Calculated properties

scalar-relativistic MP2 gives the isolated neutral Bi–Bi diatomic system (lowest electronic state found, relative to the separated-atom limit) (remark: not checked against measurements; lacks spin-orbit coupling, which matters here) an interatomic potential at 2 Å of 4.506 eV, an interatomic potential at 2.2 Å of -0.098 eV, an interatomic potential at 2.4 Å of -2.006 eV and an interatomic potential at 2.6 Å of -1.528 eV.
r²SCAN + harmonic transition-state theory predicts that normal O site near the interface of an amorphous Al2O3 film on amorphous InGaZnO4 (3.9 Å into the amorphous InGaZnO4 from interface 2, total charge +1, reaction: O-H → H on another O, sought towards the channel's middle) (remark: one path at one site in one model; may include a change elsewhere in the stack; the products have a lower arrangement; only H's modes are counted, with one too many at the saddle; no tunnelling; not checked against measurements) has a reverse H/D kinetic isotope effect at 125 °C of 2.1 and a reverse H/D kinetic isotope effect at 400 °C of 1.5.
PBEsol on r²SCAN+rVV10 geometries gives anatase TiO2 with 2 La for Ti and 1 Mo for Ti in 8 formula units (lowest arrangement found, stress-free, space group P1, the ideal anatase cell's axes a ≤ b) (remark: this method missed its lab check; the anatase cell is probably only metastable; the anatase cell is partly reconstructed) an aa component of the electronic dielectric tensor of 5.37, an ε^∞_bb of 5.69 and an optical dielectric constant along the c axis of 5.04.
rev-vdW-DF2 predicts that CH2C(CH2)CCH adsorbed on CsCl-type RuSi(110) with Ru/Si termination has a minimum bond length from adsorbed-species carbon to surface silicon of 1.91 Å, a minimum bond length from adsorbed-species carbon to surface ruthenium of 2.21 Å and a longest carbon-carbon bond length in the adsorbate of 1.52 Å.
r²SCAN+rVV10 gives a C atom (bonded to 3 H and Si; one of 4 alike) of intact adsorbed SiMe3(NHSiMe3) on TiSi2(001) (Strukturbericht C54, clean surface) (areal coverage of 0.64 per square nanometer) (remark: the thin slab distorts; the surface is metastable, as it has a lower form; a bond of the surface opens) a C–H bond length of 1.09 Å, a C–Si bond length of 1.86 Å and a z − z(top heavy atom of the adsorbate-free surface) of 3.9 Å.
r²SCAN+rVV10 gives rutile TiO2 with 1 Al for Ti and 1 Ta for Ti in 8 formula units (lowest arrangement found, (110) film clamped to the lattice of SnO2, space group Cm, the ideal rutile cell's axes a ≤ b) (remark: not checked against measurements; functionals give different space groups; for one orientation of the dopants; from finite fields, so perhaps 2-3% low) an aa component of the electronic dielectric tensor of 5.53, an ε^∞_bb of 5.53 and an optical dielectric constant along the c axis of 5.97.
r²SCAN+rVV10 gives the etch step H(g) → H (on the site's own Si), with the surface's Ge-Si parted (the first reaction of H• near the Si-Si dimer bond of (*Ge)2(*SiH)SiH; Ge in place of two of the site's Si neighbours) on Si(100)-(2×1), with one H on each dimer atom (1.18 nm² cell) a r(Si–H) for the newly formed bond, product of 1.50 Å.
r²SCAN-D4/SMD//B3LYP-D4 predicts that the aqueous SiH2(SiH3)-SiH3 + H2O reaction assisted by H3PO4 (Si–Si cleavage in a cluster model of silicon) (direct mechanism with no adduct intermediate, 3 additional explicit waters, etchant concentration 1 mol/L) (remark: this method missed its lab check) has an activation free energy at 25 °C (largest rise from the reactants or any earlier minimum) of 139.7 kJ mol⁻¹ and a per-bond log10 TST rate (rate in s⁻¹) for 1 M etchant at T = 25 °C of -11.7.